{"formula": "Pb₂CdSe₃ (10-10)", "sg": "No. 164", "case": "14.6 Å film", "xc": "hybrid DFT (HSE06)", "CBM depth below vacuum [eV]": 3.7}
{"formula": "CdGaSbSe (11-20)", "sg": "No. 160", "case": "10.8 Å film", "xc": "hybrid DFT (HSE06)", "CBM depth below vacuum [eV]": 3.7}
{"formula": "Hf₄PtS₁₀", "sg": "No. 12", "case": "isolated sheet, 2 layers", "xc": "HSE06+D3(BJ)", "CBM depth below vacuum [eV]": 4.8}
{"formula": "NaAsS₂ (001)", "sg": "No. 15", "case": "8.2 Å film", "xc": "HSE12", "CBM depth below vacuum [eV]": 3.5}
{"formula": "Ca₂MgS₃ (11-20)", "sg": "No. 164", "case": "9.7 Å film", "xc": "HISS", "CBM depth below vacuum [eV]": 1.9}
{"formula": "PbCl₂", "case": "(001) slab, about 9 Å thick, with Br for the outermost Cl", "xc": "HSE06@PBE", "CBM depth below vacuum [eV]": 3.2}
{"formula": "KSnBr₃ (100)", "sg": "No. 63", "case": "6.4 Å film", "xc": "HISS", "CBM depth below vacuum [eV]": 2.7}
{"formula": "K₂PtH₄ (100)", "sg": "No. 136", "case": "5.6 Å film", "xc": "HISS", "CBM depth below vacuum [eV]": 1.2}
{"formula": "Cs2PdI2Cl4", "sg": "I4/mmm", "case": "(100) surface, 16.1 Å film", "xc": "hybrid DFT (HSE06)", "CBM depth below vacuum [eV]": 5.1}
{"formula": "Sr₂Sb₂Te", "case": "(101) slab, about 12 Å thick (on the ordered crystal's own axes), with As for the outermost Sb", "xc": "HSEsol+SOC", "CBM depth below vacuum [eV]": 2.7}
{"formula": "B₃P₂As (11-20)", "sg": "No. 156", "case": "9.8 Å film", "xc": "hybrid DFT (HSE06)", "CBM depth below vacuum [eV]": 4.7}
{"formula": "ScSeS", "sg": "P-1", "case": "(110) surface, 11.5 Å film", "xc": "r2SCAN-L", "CBM depth below vacuum [eV]": 4.5}
{"formula": "Ba₂PoMnO₆ (110)", "sg": "No. 225", "case": "5.8 Å film", "xc": "r2SCAN+rVV10", "remark": "not the ground state", "CBM depth below vacuum [eV]": 3.2}
{"formula": "Ga₂Al₂NP₃ (11-20)", "sg": "No. 156", "case": "9.2 Å film", "xc": "PBEsol+D3", "CBM depth below vacuum [eV]": 3.8}
{"formula": "Bi3InSb2Te9", "sg": "Cm", "case": "sheet, 1 layer", "xc": "rVV10", "remark": "doubtful", "CBM depth below vacuum [eV]": 4.8}
{"formula": "SrZnO2", "sg": "R-3m", "case": "(11-20) surface, 7.6 Å film", "xc": "vdW-DF-cx", "CBM depth below vacuum [eV]": 2.0}